DFT results

Calculations on vacancy-ordered double perovskite Cs2SnCl6 (1 1 1) (12.4 Å film) with DFT (PBE) yield an average distance from each atom to its closest neighbor of 2.755 Å, a slab thickness between the outermost nuclei of 9.071 Å and a minimum distance between any two atoms of 2.470 Å.

With DFT (PBEsol), we obtain for a (100)-oriented film of Ga5As2Sb3 (about 8 Å thick ({110} on the underlying cubic axes), with P for the outermost As) an average distance from each atom to its closest neighbor of 2.483 Å, an out-of-plane distance between the outermost atoms of 7.110 Å and a nearest-neighbour separation between a substitutional atom and the host film of 2.339 Å.